DFT results

1. CsLi2Sb (Pmmn): r2SCAN+rVV10 size of the Li NMR quadrupolar coupling CQ 0.259 MHz, highest Li NQR frequency 0.130 MHz, principal component of the electric field gradient at the antimony site 6.07 ×10²¹ V/m², asymmetry parameter of the electric field gradient at Sb 0.49, size of the Sb NMR quadrupolar coupling CQ 79.6 MHz, highest Sb NQR frequency 22.9 MHz